Formula & Space group & System & experiment & Theory & Remark & Result \\
\hline
yttrium orthotantalate & C2/c, #15 & - & - & r2SCAN meta-GGA & - & relative energy E_rel (reference: Pmn21 ordering) 56.92 meV/atom \\
CrAlO2Cl2 & Pmm2, #25 & +3% [010] uniaxial strain & - & LDA (VWN) & - & calculated band gap E_g 0.88 eV \\
strontium aluminum niobate & P4/mmm, #123 & +0.8% biaxial strain parallel to (001) & - & DFT-LDA & - & ε_⊥ (normal to the (001) plane) -0.511 % \\
NiAs-type AuSn & - & - & a = 4.323, c = 5.523 Å (NiAs (B8) type, powder, X-ray diffraction), density 11.74 g/cm³ (δ, NiAs type) & DFT (PBEsol) & - & lattice parameter a 4.336 Å; c-axis lattice parameter 5.534 Å; ρ 11.63 g/cm3; average nearest-neighbor distance 2.814 Å; minimum distance from Sn to its nearest neighbors 2.860 Å; d_max from Sn to its first coordination shell 2.860 Å \\
ordered PdGe0.5Si0.5 & P4/mmm, #123 & - & - & PET-OMat-S (machine-learned potential) & - & elastic stiffness c11 174.0 GPa; elastic stiffness c12 114.6 GPa; elastic stiffness c13 82.71 GPa; elastic stiffness c33 104.0 GPa; elastic stiffness c44 -3.03 GPa \\
H4MnO2BrCl & Cm & +0.5% uniaxial strain along [010] & - & r2SCAN meta-GGA & - & largest on-site spin moment 4.561 μ_B \\
KPb2Br5 & I4/mcm, #140 & - & - & DFT (PBEsol) & without LO-TO splitting & highest-frequency Γ mode without LO–TO splitting 141 cm^-1 \\
Al2InN3 & P-3m1, #164 & - & - & r2SCAN meta-GGA & - & bulk modulus K 239 GPa \\